ordered Mg0.5Cd0.5GeO3 (R3, rhombohedral), on the lattice of MgCdSn2O6 by HSE06@PBE → calculated bandgap 2.5 eV
Sn2LaKO6 (P4/mmm, tetragonal) by vdW-DF → calculated bandgap 1.4 eV
strontium hafnate (SrHfO3) (Imma, orthorhombic), -0.5% uniaxial strain along [100] by HSE06@PBE → calculated bandgap 5.9 eV [experiment: unstrained SrHfO3 (cubic perovskite, Pm-3m): band gap = 6.1 eV]
In6P3As2Sb (P3m1, trigonal), -1.5% biaxial strain in the (0001) plane by PBE0 → calculated bandgap 0.5 eV
ordered Zr0.5Hf0.5O2 (P-4m2, tetragonal) by r2SCANh → calculated bandgap 5.7 eV
Ni3Pd3FeMn (Amm2, orthorhombic), +1.5% biaxial strain in the (001) plane by RPBE → calculated bandgap 0.0 eV
BaCsBr3 (Pnma, orthorhombic) by HSE06@PBE → calculated bandgap 5.6 eV
BaKI3 (P4/mbm, tetragonal) by WC → calculated bandgap 3.5 eV
rock-salt NaBr (Fm-3m), +4.5% biaxial strain in the (001) plane, other dimensions held by DFT (PBE) → calculated bandgap 4.0 eV [experiment: unstrained NaBr (rock-salt, Fm-3m): band gap = 7.5 eV (approximate)]
zinc arsenide (Zn3As2) (Ia-3, cubic), +2% biaxial strain in the (001) plane by B3LYP (remark: doubtful: the step to a band edge, which was taken from another method's bands, may not hold here) → calculated bandgap 0.2 eV [experiment: unstrained Zn3As2 (α): band gap = 0.93 eV (298 K)]
ScFe3C (Pm-3m, cubic), on the lattice of Fe3AlC by DFT (PBEsol) → calculated bandgap 0.0 eV
Bi2SbS3 (P-3m1, trigonal) by rSCAN → calculated bandgap 0.0 eV